{"compound": "S6 Se1 Sn4 Te1", "space_group": "R3m, #160", "method": "DFT (PBEsol)", "formation energy from the elements [eV/atom]": -0.36}
{"compound": "Al1 B1 In6 N2 P6", "space_group": "Imm2, #44", "method": "DFT (PBE)", "formation energy from the elements [eV/atom]": -0.10}